When aqueous [GeCl2(OH)2(H2O)] (trigonal bipyramidal, singlet) is calculated with ωB97M-V/SMD//B3LYP-D4 with no outer waters, the lowest Ge–Cl Wiberg bond index is 0.71, the largest Wiberg index of any bond between germanium and chlorine is 0.83, the WBI(Ge–OH) is 0.77 and the germanium–water Wiberg bond order (WBO) is 0.30.